Simulation summary

Calculations on Rb8Na4BiAs3 [Imm2] with MACE-MPA-0 (machine-learned potential) yield a bulk modulus K of 10 GPa.

With HSEsol, we obtain for a (112̄0)-cut slab of NaAcTe₂ (parent-cubic {110} orientation, thickness of about 9 Å, with replacement of the outermost actinium by bismuth) an IP of 5.54 eV.

Calculations on a neutral Si vacancy in La2CoSi [R3m] (28-atom cell) with HSE06 yield a density of electronic states g(E) within roughly 0.4 eV on either side of the Fermi level of 0.783 states/eV per atom.

Calculations on monoclinic Hf₄NbC₂N₃ [Cm] with GGA-PBEsol yield an elastic-constant Debye temperature T_D of 560.3 K.